DFT results

Within HISS, Mg4LaSi3 (space group P4/mmm) is found to have a density of states N(E) averaged over approximately E_F ± 0.2 eV of 0.223 states/eV per atom. Within r2SCAN, BeZnSnSiAs4 (space group I-4) is found to have a crystal density of 4.923 g/cc, an average nearest-neighbor distance ⟨d_NN⟩ of 2.369 Å, an a-axis length of 5.582 Å, a cell length c of 11.28 Å and a ⟨d_NN⟩ (Sn site, 4-fold coordination) of 2.593 Å. Within PET-OMat-S (machine-learned potential), HfV3P2 (space group I4mm) is found to have a lowest Γ-point phonon frequency excluding acoustic modes (imaginary reported as negative) of 118.0 cm⁻¹. Within HSE06, InAlB2P4 (space group Pmm2) (under an applied pressure of 10 GPa) is found to have an average volume per atom of 15.5 Å³ per atom.